Computed values

| Compound | Symmetry | Case | Method | Remark | Result | lab value |
|---|---|---|---|---|---|---|
| PbSn | R-3m | - | MACE-MPA-0 (machine-learned potential) | - | volume 30 Å³/atom | - |
| Cr2TiS4 | C2/m, No. 12 | (001) surface, 5.3-Å-thick slab | DFT-PBEsol | - | calculated band gap 0.0 eV | - |
| MgIn2TiN4 | P-6m2, No. 187 | (11-20) surface, 8.8-Å-thick slab | DFT-HSE06 | - | calculated band gap 1.2 eV | - |
| zinc-blende ZnSe | - | (110) surface, 16.2-Å-thick slab | Stillinger-Weber (force field) | - | surface energy 1.0 J/m2 | surface energy 0.6 J/m² ((110) face, fracture energy, fracture experiments) |
| InGaAlSb3 | P3m1, No. 156 | neutral Vac_{Sb} (next to 1 Al and 3 In), 24-atom simulation cell, with respect to the elemental phases | DFT-r2SCAN | doubtful: it includes the strain energy of another functional's geometry | formation energy 2.4 eV | - |
| Cs4PBr | R-3m | neutral P vacancy, 24-atom cell, from the pure elements | DFT (LDA) | doubtful: it includes the strain energy of another functional's geometry | formation energy 1.0 eV | - |
| Y2CO | R-3m | (10-10) surface, 5.0 Å film | DFT-r2SCAN | - | work function 3.4 eV | - |
| Si3CGe2 | Imm2, No. 44 | (100) surface, 5.4-Å-thick slab | DFT-PBE | doubtful: it includes the strain energy of another functional's geometry | surface energy 1.0 J/m2 | - |